DFT results

substitutional N on an O site near the amorphous HfO2/amorphous In3GaZn2O8 interface, at a depth of 6.4 Å in amorphous In3GaZn2O8 from interface 1, with 1 Ga, 2 In and 1 Zn nearest neighbors; DFT-r2SCAN (remark: one site in one model; the glass itself may hold the carrier; includes a wider rearrangement of the stack; the same calculation in HSE06 missed its lab check); thermodynamic transition level ε(+2/-1) relative to the valence band maximum of amorphous In3GaZn2O8 0.90 eV